{"compound": "Ga3Al2P3Sb2", "space_group": "R3m", "system": "Se substituting for Sb (next to 4 Ga), 1 in 8", "method": "DFT-LDA", "DOS within ~0.4 eV of E_F [states/eV per atom]": 0.156}
{"compound": "trigonal Be4CdZn3Te8", "space_group": "P3m1", "method": "HSE06 hybrid DFT", "theoretical largest gap near E_F [eV]": 2.149, "theoretical gap between the highest occupied and lowest unoccupied levels [eV]": 2.149}
{"compound": "rhombohedral Ba2LaRuO6", "space_group": "R-3", "system": "oxygen-site bromine (Br_O), substituted fraction x = 1/18", "method": "r2SCAN+D3(BJ)", "remark": "not the ground state; doubtful: it includes the strain energy of another functional's geometry", "energy of substitution [eV]": 2.4}
{"compound": "Y8Si3Ge5O28", "space_group": "P1", "method": "DFT-LDA", "remark": "doubtful: it includes the strain energy of another functional's geometry", "E_form [eV/atom]": -3.2}
{"compound": "hexagonal K6CdTe4", "space_group": "P6_3mc", "system": "neutral cadmium vacancy (V_Cd), 44-atom simulation cell, with respect to the elemental phases", "method": "SOGGA", "remark": "doubtful: it includes the strain energy of another functional's geometry", "defect formation energy [eV]": 3.3}
{"compound": "monoclinic Zr4NbCN4", "space_group": "Cm", "system": "neutral nitrogen self-interstitial (N_i), 30-atom simulation cell, with respect to the elemental phases", "method": "PET-MAD-S 1.6 (machine-learned potential)", "defect formation energy [eV]": 2.1}
{"compound": "LaBiTe", "space_group": "P4/nmm", "system": "I substituting for Te, 1 in 8", "method": "MS2", "remark": "doubtful: it includes the strain energy of another functional's geometry", "energy of substitution [eV]": -0.5}
{"compound": "rhombohedral Nb6Ru7", "space_group": "R-3m", "method": "HSE06 hybrid DFT", "theoretical band gap E_g [eV]": 0.0}
{"compound": "(100) monoclinic TaNb6Mo2 surface", "space_group": "C2/m", "system": "19.5 Å thick layer", "method": "WC", "workfunction [eV]": 3.5}
{"compound": "trigonal IrCoPbO6", "space_group": "P312", "method": "r2SCAN meta-GGA", "DOS within ~0.4 eV of E_F [states/eV per atom]": 0.592}
{"compound": "C15 TiCo2", "space_group": "Fd-3m", "method": "optB88-vdW", "DOS within ~0.4 eV of E_F [states/eV per atom]": 1.422}
{"compound": "tetragonal BaNi2Sn2O7", "space_group": "I4/mmm", "system": "neutral oxygen vacancy (V_O) (6-fold site), supercell of 24 atoms", "method": "GGA-PBEsol", "remark": "not the ground state", "DOS within ~0.4 eV of E_F [states/eV per atom]": 0.182, "spin polarization around the Fermi energy [%]": -19.56, "net spin magnetic moment per cell [μB]": 7.696, "highest spin moment of any atom [μB]": 1.527}
{"compound": "monoclinic Y3NbFe8", "space_group": "Cm", "system": "neutral niobium-on-iron antisite defect (Nb_Fe) (site 1 of 4), 36-atom simulation cell, with respect to the elemental phases", "method": "PET-OMat-S (machine-learned potential)", "defect formation energy [eV]": 0.5}
{"compound": "monoclinic NiV2S4", "space_group": "C2/m", "method": "PBEsol+DMFT", "maximum long-time d-shell magnetic moment in the paramagnetic phase [μB]": 0.482, "largest instantaneous d-shell magnetic moment [μB]": 1.877, "QP mass enhancement": 1.577}
{"compound": "CsCaMnCl6", "space_group": "C2", "system": "(100) surface, 13.8 Å film", "method": "DFT-LDA", "ionization potential (IP) [eV]": 6.5}
{"compound": "cubic K2Po", "space_group": "Fm-3m", "method": "HSE06 hybrid DFT", "a-axis lattice constant [Å]": 8.386, "ρ [g/cm^3]": 3.235, "mean nearest-neighbor separation [Å]": 3.631, "separation of the closest pair of atoms [Å]": 3.631}
{"compound": "Ag2HgSiOTeSe2", "space_group": "Cm", "method": "HSE06 hybrid DFT", "theoretical band gap E_g [eV]": 1.0}
{"compound": "monoclinic Na4MgGe2Se6", "space_group": "C2", "system": "sodium-site lithium (Li_Na) (site 4 of 4), substituted fraction x = 1/8", "method": "GGA-PBEsol", "energy of substitution [eV]": 0.0}
{"compound": "(110) cubic Rh2ZnGe surface", "space_group": "Fm-3m", "system": "10.6 Å thick layer", "method": "OFR2", "workfunction [eV]": 4.8}
{"compound": "(110) tetragonal Au4Ag3Al surface", "space_group": "P4/mmm", "system": "4.2 Å thick layer", "method": "PET-OMat-S (machine-learned potential)", "γ_surf [J/m²]": 0.8}
{"compound": "TiBi2", "space_group": "Fddd", "system": "(100) surface, 4.3 Å film", "method": "rev-vdW-DF2", "remark": "doubtful: it includes the strain energy of another functional's geometry", "γ_surf [J/m²]": 0.8}
{"compound": "orthorhombic In7N2PAs4", "space_group": "Imm2", "system": "indium-site tin (Sn_In) (site 1 of 7), doped with 14.3% tin", "method": "r2SCAN meta-GGA", "theoretical gap between the highest occupied and lowest unoccupied levels [eV]": 0.000}
{"compound": "MgYCoCu3", "space_group": "R3m", "method": "DFT-LDA", "DOS within ~0.4 eV of E_F [states/eV per atom]": 0.670}
{"compound": "(110) orthorhombic La2CoPtGe4 surface", "space_group": "Amm2", "system": "7.6 Å thick layer", "method": "PET-OMat-S (machine-learned potential)", "γ_surf [J/m²]": 1.1}
{"compound": "Co7Pt6", "space_group": "R-3m", "method": "MEAM (force field)", "cell volume per atom [Å³/atom]": 13}
{"compound": "triclinic CsAg3Br6", "space_group": "P1", "system": "neutral bromine vacancy (V_Br) (site 6 of 6), 30-atom simulation cell, with respect to the elemental phases", "method": "HSE06 hybrid DFT", "remark": "doubtful: it includes the strain energy of another functional's geometry", "defect formation energy [eV]": 0.0}
{"compound": "tetragonal BaYCo2O5", "space_group": "P4/mmm", "system": "neutral barium vacancy (V_Ba), supercell of 36 atoms", "method": "r2SCAN meta-GGA", "DOS within ~0.4 eV of E_F [states/eV per atom]": 0.419, "spin polarization around the Fermi energy [%]": -51.06, "net spin magnetic moment per cell [μB]": 25.73, "highest spin moment of any atom [μB]": 2.681}
{"compound": "NiSe2", "space_group": "I41/amd", "method": "HSE06 hybrid DFT", "remark": "doubtful: it includes the strain energy of another functional's geometry", "E_form [eV/atom]": -0.3, "observed": "NiSe2 (Pa-3): formation enthalpy = -108.78 kJ/mol"}
{"compound": "(10-10) trigonal TaCrN surface", "space_group": "P31m", "system": "4.4 Å thick layer", "method": "HISS", "net spin moment [Bohr magnetons per atom]": 0.9}
{"compound": "Au5Cu7", "space_group": "C2/m", "system": "neutral Au vacancy (next to 2 Au and 10 Cu), 36-atom cell, Au-rich", "method": "r2SCAN+rVV10", "remark": "doubtful: it includes the strain energy of another functional's geometry", "defect formation energy [eV]": 1.6}
{"compound": "tetragonal Ti5Mo3", "space_group": "P4/mmm", "method": "PET-OMAD-S (machine-learned potential)", "E_form [eV/atom]": -0.1}
{"compound": "(100) tetragonal LaTi2Rh2 surface", "space_group": "I4/mmm", "system": "4.3 Å thick layer", "method": "GGA-PBEsol", "workfunction [eV]": 3.7}